Calculated properties

compound & symmetry & functional & result \\
\hline
LuZrPd$_{6}$ & No. 225 & r2SCAN meta-GGA & calculated density 11.57 g/cm³; energy above the convex hull of competing phases 6 meV/atom; cohesive energy 5.23 eV/atom; DOS at the Fermi level 0.15 per eV per atom \\
Cu2InGaO4 & P-3m1 & r2SCAN meta-GGA & electronic part of the relative permittivity at the r²SCAN level 5.22 \\